Computed values

Crystal, Symmetry, System, Theory, Remark, Result
Rh₂Si, Pnma, "cleavage on the (001) plane, Co2Si-type structure, axes b < a < c", r²SCAN, this method missed its lab check; r2SCAN probably overstates the clean faces' magnetism; leaves out plastic flow and lattice trapping, Griffith fracture toughness K_Ic (min. over crack front orientations) 0.97 MPa m^0.5; highest mode-I Griffith critical stress intensity K_G among all crack-front directions 1.11 MPa m^0.5
4H-carborundum, -, "complex formed by Be on the Si site and Cl on the C site, on the hexagonal site of C and the quasi-cubic site of Si, net spin 0 μB at charge +1 and 1 μB at charge 0, in a metastable form at charge +1", HSE, "depends on the cell's size; from an extrapolated curve; such barriers missed their lab check, and real ones can be far lower", "classical electron-capture energy barrier from the crossing of the configuration-coordinate curves, initial charge +1 0.03 eV; classical thermal barrier for hole capture from the 1D configuration-coordinate model, starting charge state 0 1.82 eV"
α-cristobalite SiO2(101) with 4.9 single silanols per nm², -, "reaction O-AlEt2* + OH → O-AlEt(OH)* + Et (ligand's substitution by a radical; following O-H* + AlEt3 → O-AlEt2* + C2H6; the grafted Al is bonded to one O and one OH of the surface), 1.63 nm² cell", rev-vdW-DF2//r²SCAN+rVV10, not checked against measurements; the surface has already gained unpaired spins, energy barrier measured from the adsorbed state 0.12 eV
reaction Ru(Me-amd)2(CO)2* → Ru(Me-amd)2(CO)* + CO* on Ru(10-15) precovered with 5.9 O per nm², -, "1.69 nm² cell, Me-amd: N,N'-dimethylacetamidinate", optB88-vdW//rev-vdW-DF2, "the same calculation in rev-vdW-DF2 missed its lab check on clean surfaces' barriers; the layer rearranges into a higher form than its reference, and a lower one may exist; the search may have missed a lower arrangement of the layer; only an estimate, as no saddle converged", transition-state energy relative to the adsorbed reactant 0.55 eV; E_TS − E(gas-phase reactant) -3.38 eV
Si₃₆F₈O₆₈ model of FSG (SiOF) containing 7 atom % F, -, "reaction Si-O + HBr → Si-Br + H-O of one molecule with one Si-O bond, at one 1.59 Å bond picked as typical, with the attacked Si bonded to 1 F and 3 O, and the leaving O to 2 Si at an angle of 153° to the bond", r²SCAN on r²SCAN+rVV10 geometries, "barely checked against measurements; the glass is a bond-switching model; probably about 0.2 eV too low, to judge by coupled cluster on molecules; the attacked bond doesn't fully break", barrier height ΔE‡ relative to the infinitely separated molecule and glass 2.00 eV; energy barrier relative to the most stable pre-reaction complex at the bond 1.92 eV
monoclinic hafnium dioxide, P2₁/c, "complex formed by Si on the Hf site and Ti on the Hf site, charge -1, spin 1/2, about C1 symmetry, nucleus: O with 1 Si at 1.65 Å, 1 Ti at 2.02 Å and 1 Hf at 2.08 Å, 2.02 Å from the atom with the most spin", PBEsol on HSE06 geometries, -, "¹⁷O A_iso 3.46 MHz; axial component of the ¹⁷O hyperfine tensor, (A∥ − A_iso)/2 -0.98 MHz; ¹⁷O NQCC 1.80 MHz; net spin within the atom's Voronoi cell 0.008 electrons"
orthorhombic lead zirconium oxide, -, interstitial H, r²SCAN with HSE06 band edges, a lower state may be missing; a further charge may be stable; the carriers may be the host's own, most positive stable charge state 1 e; minimum stable charge q_min -1 e
non-crystalline In–Ga–Zn oxide with [In]:[Ga]:[Zn] = 2:3:1, -, "mean spectrum of 8 random O atoms, defect-free, quenched sample 8, 1 eV broadening, energy scale calibrated to ZnO's measured peak", r²SCAN with a full core hole, not checked against measurements; a learned potential made the glass, maximum cross section σ_max of the sole O K-edge absorption peak 0.99 Mb
the reaction Mo(C6H6)2* → Mo(C6H6)* + C6H6* on Mo(111), -, -, rev-vdW-DF2, this method puts whole depositions too far uphill, ΔE_rxn (species adsorbed separately) -4.20 eV
non-crystalline In-Zn oxide of metal composition In:Zn = 2:1, -, "O atom (bonded to 4 In; 3.25 Å from the defect) at an O vacancy (charge 0; the missing O was bonded to 2 In and 1 Zn; nearest metals In at 1.5 Å, In at 1.9 Å, Zn at 2.1 Å, Zn at 3.6 Å and In at 3.6 Å)", HSE06 on r²SCAN geometries, such values missed their lab check; a learned potential made the glass; includes a lasting rearrangement of the glass, ¹⁷O C_Q 2.36 MHz
second intermediate in the aqueous cleavage of the Si-Si bond of SiH2(OH)-SiH3 (a cluster model of silicon) by HF2⁻ with NH4⁺, -, "3 further explicit waters, etchant at 1 mol/L, its parts already together, associative path; at this point: adduct", B3LYP-D4/C-PCM, -, Si–Si(leaving group) distance 2.403 Å
"aqueous conversion of [VOF3(OH)]²⁻ (trigonal bipyramidal, doublet) to [VOF3(OH)(H2O)]²⁻ (octahedral, doublet)", -, balanced by liquid water, ωB97M-V/SMD//B3LYP-D4 with 12 explicit outer waters and a learned potential's vibrations, not checked against measurements; unsure by about 10 kJ/mol, change in standard Gibbs free energy at 25 °C 1.0 kJ mol⁻¹
"bare CoSi2(111), ending in a Si-Co-Si trilayer", -, "ordered monolayer of the thiol C8H18S (R-SH → RS* + ½ H2, R = octyl), 4.1 molecules per nm², 2 per cell", rev-vdW-DF2, this kind of calculation missed its lab check; such tilts were far too large, mean chain tilt from the substrate normal 41 degrees
zirconium(IV) sulfide (ZrS₂), P3̄m1, "1T polytype, in tension along [0001], other stresses relaxed", r²SCAN+rVV10, on a k-mesh that may miss the band edges, computed band gap at 0% tensile strain 1.17 eV; computed band gap at 1% tensile strain 1.21 eV; computed band gap at 2.5% tensile strain 1.26 eV; computed band gap at 5% tensile strain 1.36 eV; computed band gap at 7.5% tensile strain 1.37 eV; computed band gap at 8.8% tensile strain 1.38 eV
a Si vacancy near the interface of nitrided SiO2 on the polar faces of 4H-SiC, -, "3.2 Å into the 4H-SiC from interface 1, the Si face, (0001), of 4H-SiC against nitrided SiO2", HSE, one site in one model; the defect moves or rebonds away from this site; its rebonding leaves an atom further out short of a bond; this method missed its lab check, thermodynamic charge-state transition energy (+2/+1) measured from the valence band top of 4H-SiC 1.01 eV; thermodynamic charge-state transition energy (+1/-1) measured from the valence band top of 4H-SiC 2.01 eV
initially clean α-Al₂O₃(11̄02) surface after adsorption of 0.8 HBr molecules per nm², -, 1.22 nm² cell, r²SCAN+rVV10, from a provisional projection, "Br-Al ICOHP (avg.), added Br attached to 1 Al -5.51 eV; ICOBI bond index of the Br–Al bonds, averaged over added Br with Al coordination number 1 0.67"
bare β-Si3N4(0001), -, "N atom (bonded to 2 C and Ti) of intact adsorbed Ti(NMe2)4, coverage 0.67 per nm²", r²SCAN ΔSCF on r²SCAN+rVV10 geometries, "its lab check passed, but had no case like this; the surface is metastable, as it has a lower form; at best metastable, as a reacted form is lower; less sure, as electrons probably drifted into a level that the hole pulls down", "N 1s core-level binding energy (CLBE, from the surface's pre-adsorption vacuum level, aligned to one measured peak) 404.90 eV; nitrogen 1s core-electron binding energy shift (ΔCEBE) from the same level in the substrate 2.26 eV; final-state relaxation term in BE(N 1s) − BE(substrate N 1s) -0.21 eV"
non-crystalline Ga-Zn oxide of metal composition Ga:Zn = 2:1, -, "Ga atom (bonded to 4 O; to 5 O without the defect; 2.38 Å from the defect) at an O vacancy (charge 0; the missing O was bonded to 2 Ga and 1 Zn; nearest metals Ga at 1.7 Å, Zn at 1.7 Å, Ga at 2.4 Å, Ga at 3.2 Å and Ga at 3.5 Å)", r²SCAN, such values missed their lab check; a learned potential made the glass, ⁷¹Ga quadrupole coupling C_Q (eQV_zz/h) -15.2 MHz; quadrupolar asymmetry parameter η_Q 0.55
Ni(acac)2 adsorbed on Al/Ni-terminated NiAl(110) precovered with 3.0 C2H5 per nm², -, "1.64 nm² cell, acac: acetylacetonate", rev-vdW-DF2, -, shortest Ni-Ni bond length at the adsorbate/surface interface 2.56 Å; minimum adsorbate–surface Ni–Al distance 2.71 Å; minimum adsorbate–surface O–Al distance 1.89 Å; longest C-C bond length in the adsorbate 1.51 Å; longest Ni-O bond length in the adsorbate 2.06 Å; longest C-O bond length in the adsorbate 1.32 Å
hydroxylated m-ZrO₂(1̄11) at a bridging OH coverage of 4.5 nm⁻², -, "O atom (bonded to S) of intact adsorbed MeSO3H, coverage 0.75 per nm²", r²SCAN ΔSCF on r²SCAN+rVV10 geometries, "its lab check passed, but had no case like this; at best metastable, as a reacted form is lower; a bond of the surface opens", "O 1s core-level binding energy (CLBE, from the surface's pre-adsorption vacuum level, aligned to one measured peak) 536.98 eV; oxygen 1s core-electron binding energy shift (ΔCEBE) from the same level in the substrate 2.32 eV; initial-state contribution to the O 1s core-level shift relative to the substrate peak 0.61 eV; final-state relaxation term in BE(O 1s) − BE(substrate O 1s) 1.71 eV"
"layered hexagonal AlN doped with 25 cat% Dy, held flat", -, "stress-free, one quasi-random Al36Dy12N48 cell", HSE06 on r²SCAN+rVV10 geometries, not checked against measurements, ΔE vs. wurtzite (B4) 247.7 meV per formula unit
"Si(100)-(2×1), with one OH and one H on each dimer, and every OH on the same side of the row", -, "F atom (in a molecule with no bond to the surface; bonded to C; one of 3 alike) of intact adsorbed CF3COOH, coverage 0.85 per nm²", PBEsol ΔSCF on r²SCAN+rVV10 geometries, "the surface is metastable, as it has a lower form; at best metastable, as a reacted form is lower", "F 1s core-level binding energy (CLBE, from the surface's pre-adsorption vacuum level, aligned to one measured peak) 693.08 eV"
gas-phase dissociation AlMe2(iPr-amd) → AlMe2 + iPr-amd, -, "iPr-amd: N,N'-diisopropylacetamidinato", r²SCAN-D4//ωB97X-D3(BJ), not checked against measurements, ΔE_diss(0 K) 4.99 eV
clean wz-ZnO(101̄0) surface, -, "F atom (in ClF2; bonded to Cl, and to Zn of the surface) of reacted ClF3 (split into ClF2 (on O and Zn) and F (on Zn)), coverage 0.75 per nm²", r²SCAN on r²SCAN+rVV10 geometries, "other products may be lower; less sure, as electrons probably drifted into a level that the hole pulls down", "Bader charge on core-ionised F, counting the hole's positive charge 0.01 e; gain in QTAIM electron population of the adsorbate due to the core hole (exaggerates the charge transfer) 0.35"
Et2Zn on the bare (110) face of GaP, -, "coverage 0.80 per nm², intact", r²SCAN+rVV10, "this method missed its lab check; at best metastable, as a reacted form is lower in r2SCAN+rVV10", adsorption energy (negative if bound) -1.16 eV
Ir(CH₂CHCH)(a) → Ir(a) + CH₂CHCH(a) on the (100) face of iridium, -, -, harmonic transition-state theory on optB88-vdW//rev-vdW-DF2, the same calculation in rev-vdW-DF2 missed its lab check on barriers, "log10 of the rate constant of the forward reaction in s⁻¹ at 200 °C 7.6; log10 of the rate constant of the forward reaction in s⁻¹ at 300 °C 8.5; log10 of the rate constant of the forward reaction in s⁻¹ at 400 °C 9.2; log10(k_rev/s⁻¹) at 300 °C, per site at unit coverages 7.6"
non-crystalline Ga-Zn oxide of metal composition Ga:Zn = 1:2, -, "O atom (bonded to 1 Ga and 3 Zn at 1.85 to 2.31 Å), defect-free, quenched sample 3", HSE06 on r²SCAN geometries, such values missed their lab check; a learned potential made the glass, ¹⁷O C_Q -3.78 MHz
"V at the Cu/TaN coincidence phase boundary, (111) plane of Cu against the N-terminated (0001) plane of WC-type TaN", -, "most stable site, one solute atom per 0.66 nm², matched at 4:3 surface cells, rotated by 30°, TaN strained by -0.6% and -0.6%", r²SCAN, "an idealized interface, with no sites tried inside the TaN; the two sides sheared, so it depends on the coverage", "distance from the V solute to the nearest N atom 1.85 Å; distance from the V solute to the nearest Cu atom 2.53 Å; QTAIM charge of the V solute 1.52 e; atomic magnetic moment of the V solute, Hirshfeld partitioning 0.00 μ_B; V_Vor(V solute) 10.5 Å^3"
"ZrO₂:Lu (Pca2₁, 6.25% cation-site substitution, 1.56% of O sites vacant for charge balance)", -, "(001) film at 0% biaxial strain, one quasi-random Zr30Lu2O63 cell, uniform polarization reversal through the tetragonal structure", r²SCAN+rVV10, -, transition-state volume per cation 34.16 Å^3; computed E_g (at the transition state) 4.14 eV
cubic indium(III) phosphide, F4̄3m, "complex formed by Mg on the In site and Si on the In site, charge 0, Cs symmetry, local vibrational mode: the 7th highest of 12 found about its light atoms, mostly of atoms other than the defect's Si and Mg, in a phonon gap", r²SCAN, further local modes may be missing, "kinetic energy fraction of the mode localized on a P neighbor at 2.28 Å from the defect Si 0.27; kinetic energy fraction of the mode localized on a P neighbor at 2.31 Å from the defect Si 0.15; kinetic energy fraction of the mode localized on a P neighbor at 2.54 Å from the defect Mg 0.10; squared amplitude of the normalised mass-weighted eigenvector on a P atom 2.32 Å from the defect Si, larger of 2 such values 0.09; squared amplitude of the normalised mass-weighted eigenvector on a P atom 2.51 Å from the defect Mg, larger of 2 such values 0.07; kinetic energy fraction of the mode localized on the smaller contributor of the 2 P neighbors at 2.51 Å from the defect Mg 0.07"
amorphous-phase Co₆₅W₃₅, -, "melt-quenched, begun with parallel moments", r²SCAN on PBEsol geometries, not fully relaxed; this functional tends to overestimate metals' moments; a learned potential made the glass, D(E_F) 0.90 states/(eV atom)
Al₂O₃ layer on the (0001) surface of GaN, -, Ga atom (bonded to 1 O at 1.91 Å and 3 N at 1.95 to 1.97 Å; 5.2 Å from the defect's centre; 0.8 Å into the GaN from the interface at the Ga face (0001) of GaN) at a Ga vacancy (charge +3; 6.1 Å into the GaN from the interface at the Ga face (0001) of GaN) in a stack, r²SCAN ΔSCF on HSE06 geometries, atoms' shifts narrowly missed their lab check; one small model of the interface; the glass has partly ordered; atoms move off their sites, ΔE_B(Ga 2p) with respect to the mean E_B inside the GaN without the defect 1.33 eV